Simulation summary

We ran DD-PBE0 on HSE06 geometries on the C_Si–C_i complex in 4H-carborundum (4H polytype, charge +1, spin 1/2, on the quasi-cubic site of Si, about Cs symmetry, nucleus: Si with 4 C at 1.87 to 1.89 Å, 2.75 Å from the atom with the most spin, mean of 2 alike) (remark: the isotropic part lacks core polarization) and found that its isotropic ²⁹Si hyperfine coupling a is -57.3 MHz and its axial ²⁹Si hyperfine coupling b (A∥ = a + 2b) is -4.91 MHz.